Calculations on the reaction Hf* + 4 Cl* + CH4(g) → Hf vacancy + HfCl3(CH3)(g) + HCl(g) at a top Hf atom (originally bonded to 4 O and 3 Cl) on m-HfO$_{2}$(-111) chlorinated to 9.2 Cl per nm² (cell area 1.31 nm²) with ωB97M-V//r2SCAN+rVV10 (remark: r2SCAN+rVV10 missed its lab check on which materials etch; includes the strain of a crowded layer; may include a rearrangement of the surface) yield a total reaction energy per atom removed of 3.79 eV. With ωB97M-V//r2SCAN+rVV10, we obtain for the reaction Al* + 3 F* + 3 HCl(g) → AlCl3(g) + 3 HF(g) at the added Al atom (originally bonded to 5 F) on α-AlF3(01-12) with one added AlF3 unit (1.92 nm² cell) (remark: r2SCAN+rVV10 missed its lab check on which materials etch) a total reaction energy per atom removed of 3.97 eV. Calculations on the etch reaction ZnF2(s) + HBr(g) → ZnFBr(g) + HF(g) of bulk solid phase of ZnF$_{2}$ in P42/mnm with ωB97M-V//r2SCAN+rVV10 (remark: only r2SCAN+rVV10 has a lab check's verdict) yield a total reaction energy per atom removed of 1.86 eV. With ωB97M-V//r2SCAN+rVV10, we obtain for the reaction Zr* + 4 F* + 4 Hhfac(g) → Zr(hfac)4(g) + 4 HF(g) at the added Zr atom (originally bonded to 6 F) on β-ZrF$_{4}$(100) with one additional formula unit of ZrF$_{4}$ (cell area 1.54 nm²) (remark: r2SCAN+rVV10 missed its lab check on which materials etch) a total reaction energy per atom removed of 1.25 eV. With HSE06-D3(BJ)//r2SCAN+rVV10, we obtain for the reaction Hf* + 4 F* + 2 Hacac(g) → Hf vacancy + HfF2(acac)2(g) + 2 HF(g) at a top Hf atom (originally bonded to 6 F) on glassy HfF$_{4}$ (cell area 1.39 nm²) (remark: r2SCAN+rVV10 missed its lab check on which materials etch; one site of one small amorphous model) a total reaction energy per atom removed of 2.17 eV. With ωB97M-V//r2SCAN+rVV10, we obtain for the reaction Al* + 3 F* + 2 Hacac(g) → Al vacancy + AlF(acac)2(g) + 2 HF(g) at a top Al atom (originally bonded to 2 O and 2 F) on amorphous Al2O3 with 7.2 F per nm² (1.11 nm² cell) (remark: r2SCAN+rVV10 missed its lab check on which materials etch; one patch of a glass that a learned potential made; the surface is metastable, as it has a lower form) a total reaction energy per atom removed of 1.98 eV. Calculations on the reaction La* + 3 F* + 2 Hacac(g) → La vacancy + LaF(acac)2(g) + 2 HF(g) at a top La atom (originally bonded to 9 F) on LaF$_{3}$(0001) (cell area 1.33 nm²) with RPBE//r2SCAN+rVV10 (remark: r2SCAN+rVV10 missed its lab check on which materials etch) yield a total reaction energy per atom removed of 2.82 eV. Calculations on the reaction Zr* + 4 F* + 2 HBr(g) → Zr vacancy + ZrF2Br2(g) + 2 HF(g) at a top Zr atom (originally bonded to already come out onto the surface, 6.4 Å from its site, and has 6 F) on fluorinated monoclinic ZrO2(-111), with 18.0 F per nm² (in a rebuilt form of the surface, 1.33 nm² cell) with ωB97M-V//r2SCAN+rVV10 (remark: r2SCAN+rVV10 missed its lab check on which materials etch; the surface has many rebuilt forms, and lower ones may exist; the surface is metastable, as it has a lower form) yield a total reaction energy per atom removed of 2.96 eV. With RPBE//r2SCAN+rVV10, we obtain for the reaction Ga* + 3 F* + 3 Sn(acac)2(g) → Ga vacancy + Ga(acac)3(g) + 3 SnF(acac)(g) at a top Ga atom (originally bonded to 5 F) on GaF$_{3}$(01-12) surface at its five-coordinated site (cell area 2.01 nm²) (remark: r2SCAN+rVV10 missed its lab check on which materials etch) a total reaction energy per atom removed of 0.42 eV. With HSE06-D3(BJ)//r2SCAN+rVV10, we obtain for the reaction Zr* + 4 F* + 2 pyridine(g) → Zr vacancy + ZrF4(py)2(g) (py = pyridine) at a top Zr atom (originally bonded to 6 F) on β-ZrF$_{4}$ (-111) surface (cell area 1.80 nm²) (remark: not checked against measurements) a total reaction energy per atom removed of 0.40 eV. Calculations on the reaction Zn* + 2 F* + PMe3(g) → Zn vacancy + ZnF2(PMe3)(g) at a top Zn atom (originally bonded to 4 F and 1 O) on fluorine-passivated wurtzite ZnO(10-10) with 11.9 fluorine atoms per nm² (cell area 1.34 nm²) with HSE06-D3(BJ)//r2SCAN+rVV10 (remark: not checked against measurements; the surface is metastable, as it has a lower form) yield a total reaction energy per atom removed of 1.53 eV. With HSE06-D3(BJ)//r2SCAN+rVV10, we obtain for the reaction Ga* + 3 F* + Hhfac(g) → Ga vacancy + GaF2(hfac)(g) + HF(g) at a top Ga atom (originally bonded to 3 F and 2 O) on fluorinated β-Ga2O3(010), with 11.6 F per nm² (1.37 nm² cell) (remark: r2SCAN+rVV10 missed its lab check on which materials etch; the surface is metastable, as it has a lower form) a total reaction energy per atom removed of 3.53 eV. Calculations on the reaction In* + 3 F* + 2 SiI4(g) → In vacancy + InFI2(g) + 2 SiFI3(g) at a top In atom (originally bonded to 3 O and 3 F) on fluorinated bixbyite In$_{2}$O$_{3}$(111) with 3.4 F/nm² (cell area 1.78 nm²) with ωB97M-V//r2SCAN+rVV10 (remark: r2SCAN+rVV10 missed its lab check on which materials etch) yield a total reaction energy per atom removed of 3.51 eV. With ωB97M-V//r2SCAN+rVV10, we obtain for the etch reaction MgF2(s) + 2 HCOOH(g) → Mg(HCOO)2(g) + 2 HF(g) of bulk solid phase of MgF$_{2}$ in P42/mnm (remark: only r2SCAN+rVV10 has a lab check's verdict) a total reaction energy per atom removed of 3.33 eV. With RPBE//r2SCAN+rVV10, we obtain for the reaction Cu* + 2 Cl* + NMe3(g) → Cu vacancy + CuCl2(NMe3)(g) at a top Cu atom (originally bonded to 4 Cl) on CuCl$_{2}$(001) (cell area 1.67 nm²) (remark: not checked against measurements; a lower magnetic state may exist; its electronic state is in doubt) a total reaction energy per atom removed of 0.43 eV. With r2SCAN+rVV10, we obtain for the etch reaction ScF3(s) + 2 HCOOH(g) → ScF(HCOO)2(g) + 2 HF(g) of bulk solid phase of ScF$_{3}$ in Pm-3m a total reaction energy per atom removed of 3.29 eV. Calculations on the reaction Ti* + 4 Hhfac(g) → Ti vacancy holding 4 H + Ti(hfac)4(g) at a top Ti atom (originally bonded to 5 O) on clean anatase TiO$_{2}$(101) (cell area 1.55 nm²) with r2SCAN+rVV10 (remark: this method missed its lab check on which materials etch) yield a total reaction energy per atom removed of -1.60 eV.